Simulation summary

We ran r2SCAN+rVV10 on tetragonal (P42/nmc) HfO2 with Ba on 3.12% of the cation sites and W on 3.12% of the cation sites (stress-free, one quasi-random Hf30BaWO64 cell) (remark: the tetragonal cell is distorted, and is tetragonal only on average) and found that its effective coordination number (ECN) of Ba is 7.9, its average bond distance of Ba to its bonded neighbors is 2.529 Å, its effective coordination number (ECN) of Hf is 6.5, its average bond distance of Hf to its bonded neighbors is 2.132 Å, its effective coordination number (ECN) of W is 4.9 and its average bond distance of W to its bonded neighbors is 1.874 Å.